the reaction Pt(acac)2(g) + 19 O3(g) → Pt(s) + 6 CO2(g) + 4 CO(g) + 19 O2(g) + 7 H2O(g), acac: acetylacetonate
functional: rev-vdW-DF2
remark: this method missed its lab check, putting depositions too far uphill
reaction energy from total electronic energies: -60.37 eV
free energy change of the reaction at 200 °C, 1 bar of each gas: -71.76 eV
free energy change of the reaction at 300 °C, 1 bar of each gas: -74.13 eV
free energy change of the reaction at 400 °C, 1 bar of each gas: -76.44 eV

the reaction 1/2 [CoCl2]2(g) + 5/4 Si2H6(g) → CoSi2(s) + 1/2 SiCl4(g) + 15/4 H2(g)
functional: rev-vdW-DF2
remark: this method missed its lab check, putting depositions too far uphill
reaction energy from total electronic energies: -4.23 eV
free energy change of the reaction at 200 °C, 1 bar of each gas: -5.24 eV
free energy change of the reaction at 300 °C, 1 bar of each gas: -5.42 eV
free energy change of the reaction at 400 °C, 1 bar of each gas: -5.61 eV

net deposition reaction MoO2Cl2 (g) + 10 SiHCl3 (g) -> MoSi2 (s) + 8 SiCl4 (g) + 3 H2 (g) + 2 H2O (g)
functional: r2SCAN+rVV10//rev-vdW-DF2
remark: this method missed its lab check, putting depositions too far uphill
reaction energy from total electronic energies: -2.74 eV
free energy change of the reaction at 200 °C, 1 bar of each gas: -2.79 eV
free energy change of the reaction at 300 °C, 1 bar of each gas: -2.84 eV
free energy change of the reaction at 400 °C, 1 bar of each gas: -2.88 eV

reaction 5 Mo((CH3)3CN)2(N(CH3)2)2(g) + 3 SiH3CH3(g) → Mo5Si3(s) + 10 CH3C(CH2)CH3(g) + 3 CH3NCH2(g) + 17 HCN(g) + 28 H2(g)
functional: optB88-vdW//rev-vdW-DF2
remark: this method missed its lab check, putting depositions too far uphill
reaction energy from total electronic energies: 40.13 eV
free energy change of the reaction at 200 °C, 1 bar of each gas: -0.51 eV
free energy change of the reaction at 300 °C, 1 bar of each gas: -7.51 eV
free energy change of the reaction at 400 °C, 1 bar of each gas: -14.55 eV

reaction Ir(acac)(CO)2(g) + B2H6(g) → Ir(s) + 3/2 C2H4(g) + 4 CO(g) + 1/2 H2(g) + 2 BH3(g), acac: acetylacetonate
functional: r2SCAN+rVV10//rev-vdW-DF2
remark: this method missed its lab check, putting depositions too far uphill
reaction energy from total electronic energies: 7.36 eV
free energy change of the reaction at 200 °C, 1 bar of each gas: 2.39 eV
free energy change of the reaction at 300 °C, 1 bar of each gas: 1.49 eV
free energy change of the reaction at 400 °C, 1 bar of each gas: 0.59 eV

reaction Ni(acac)2(g) + 16 O3(g) → Ni(s) + 10 CO2(g) + 7 H2(g) + 16 O2(g), acac: acetylacetonate
functional: r2SCAN+rVV10//rev-vdW-DF2
remark: this method missed its lab check, putting depositions too far uphill
reaction energy from total electronic energies: -57.79 eV
free energy change of the reaction at 200 °C, 1 bar of each gas: -69.12 eV
free energy change of the reaction at 300 °C, 1 bar of each gas: -71.25 eV
free energy change of the reaction at 400 °C, 1 bar of each gas: -73.37 eV

the reaction Ru(acac)2(CO)2(g) + 2 SiH4(g) → Ru(s) + 2 SiH3OC(CH3)(CHC(CH3)(O))(g) + CHCOH(g) + 1/2 O2(g), acac: acetylacetonate
functional: r2SCAN+rVV10//rev-vdW-DF2
remark: this method missed its lab check, putting depositions too far uphill
reaction energy from total electronic energies: 3.94 eV
free energy change of the reaction at 200 °C, 1 bar of each gas: 3.40 eV
free energy change of the reaction at 300 °C, 1 bar of each gas: 3.27 eV
free energy change of the reaction at 400 °C, 1 bar of each gas: 3.13 eV

reaction Co(tmeda)Cl2(g) + 1/2 Si2H6(g) → Co(s) + CH3N(CH3)CHCHN(CH3)CH3(g) + SiCl2(g) + 5/2 H2(g), tmeda: tetramethylethylenediamine
functional: rev-vdW-DF2
remark: this method missed its lab check, putting depositions too far uphill
reaction energy from total electronic energies: 1.39 eV
free energy change of the reaction at 200 °C, 1 bar of each gas: -0.94 eV
free energy change of the reaction at 300 °C, 1 bar of each gas: -1.34 eV
free energy change of the reaction at 400 °C, 1 bar of each gas: -1.74 eV

the reaction Pt(CH3)2(cod)(g) → Pt(s) + 11/2 C(s) + 9/2 CH4(g), cod: 1,5-cyclooctadiene
functional: r2SCAN+rVV10//rev-vdW-DF2
remark: this method missed its lab check, putting depositions too far uphill
reaction energy from total electronic energies: -4.66 eV
free energy change of the reaction at 200 °C, 1 bar of each gas: -7.12 eV
free energy change of the reaction at 300 °C, 1 bar of each gas: -7.57 eV
free energy change of the reaction at 400 °C, 1 bar of each gas: -8.02 eV

WF6 (g) + 6 Al(CH3)3 (g) = W (s) + 6 Al(CH3)2F (g) + 3 C2H6 (g)
functional: rev-vdW-DF2
remark: this method missed its lab check, putting depositions too far uphill
reaction energy from total electronic energies: -7.73 eV
free energy change of the reaction at 200 °C, 1 bar of each gas: -8.52 eV
free energy change of the reaction at 300 °C, 1 bar of each gas: -8.73 eV
free energy change of the reaction at 400 °C, 1 bar of each gas: -8.93 eV